DFT results

At the r²SCAN+rVV10 level, a shorted capacitor of wurtzite AlN (0001) between Ru(0001) electrodes (8 cation planes thick, hcp Ru strained to fit the film, abrupt single-domain model, with 1/3 N removed for each outermost cation at its top interface, polarized toward the top interface, planes counted from the interface that the polarization points away from) (remark: not checked against measurements) shows a LDOS at E_F (cation plane 1) of 0.0080 per eV per cation, a LDOS at E_F (cation plane 2) of 0.00069 per eV per cation, a LDOS at E_F (cation plane 3) of 7.2e-05 per eV per cation, a LDOS at E_F (cation plane 4) of 1.6e-05 per eV per cation, a LDOS at E_F (cation plane 5) of 6.3e-05 per eV per cation and a LDOS at E_F (cation plane 6) of 0.00033 per eV per cation.

At the r²SCAN+rVV10 level, a ferroelectric o-phase (Pca21) HfO₂ (111) layer between two grounded Ru (0001) contacts (6 cation planes thick, hcp Ru strained to fit the film, abrupt single-domain model, polarization counted from cubic fluorite, with 1 O removed for each outermost cation at its top interface, polarized away from the top interface, planes counted from the interface that the polarization points away from) (remark: not checked against measurements) shows a LDOS at E_F (cation plane 1) of 0.26 per eV per cation, a LDOS at E_F (cation plane 2) of 0.0099 per eV per cation, a LDOS at E_F (cation plane 3) of 0.00046 per eV per cation, a LDOS at E_F (cation plane 4) of 0.00040 per eV per cation, a LDOS at E_F (cation plane 5) of 0.0070 per eV per cation and a LDOS at E_F (cation plane 6) of 0.15 per eV per cation.

At the r²SCAN+rVV10 level, a short-circuited Rh(111)/Hf₀.₅Zr₀.₅O₂(111)/Rh(111) capacitor with the film in the ferroelectric Pca2_1 phase (6 cation planes thick, ordered alloy, fcc Rh strained to fit the film, abrupt single-domain model, polarization counted from cubic fluorite, with 1/2 F added for each outermost cation at its top interface, polarized toward the top interface, planes counted from the interface that the polarization points away from) (remark: not checked against measurements; the film became distorted at an interface) shows a LDOS at E_F (cation plane 1) of 0.047 per eV per cation, a LDOS at E_F (cation plane 2) of 0.0028 per eV per cation, a LDOS at E_F (cation plane 3) of 0.00013 per eV per cation, a LDOS at E_F (cation plane 4) of 0.00012 per eV per cation, a LDOS at E_F (cation plane 5) of 0.0020 per eV per cation and a LDOS at E_F (cation plane 6) of 0.040 per eV per cation.